When La7YNb24O72 (space group P1, No. 1) is calculated with r2SCAN meta-GGA, the heat of formation is -3.1 eV/atom.